First-principles data

| Crystal | Symmetry | Theory | Remark | Enthalpy of formation [eV atom⁻¹] | measured |
|---|---|---|---|---|---|
| Al2CLa6O | Fm-3m | TPSS | doubtful: it includes the strain energy of another functional's geometry | -0.82 | - |
| HfN6VZr4 | P3m1 | TPSS | not the ground state; doubtful: it includes the strain energy of another functional's geometry | -1.69 | - |
| H3Li3N2 | Pm | N12 | - | -0.39 | - |
| HfO6PbSc2 | R3 | HSE06 | - | -3.09 | - |
| HfK2O6Te | Fm-3m | PBEsol | - | -2.14 | - |
| Al2O11SiSn3 | P1 | rVV10 | - | -2.12 | - |
| ordered In0.75Al0.25As0.5Sb0.5 | P3m1 | HSE06 | - | -0.28 | - |
| Bi3O2S4Y | Cm | LDA | doubtful: it includes the strain energy of another functional's geometry | -1.30 | - |
| CuRh2 | I4/mmm | PBEsol | - | 0.08 | - |
| Mg3TiRh4 | R-3m | rMS-RPBEl | - | -0.64 | - |
| 3R-WSe2 | R3m | LDA | - | -0.60 | WSe2 (P63/mmc): formation enthalpy = -185.3 kJ/mol (298 K) |
| Ca3PbS4 | P4/mmm | rev-vdW-DF2 | - | -1.91 | - |
| AuCuIn | Imma | BLYP | - | -0.02 | - |
| HLuO | R-3m | HSE06 | - | -2.35 | - |
| Y2NiIn | P4/mmm | r2SCAN | - | -0.48 | - |
| CaLaSi4 | I-4m2 | SOGGA | - | -0.62 | - |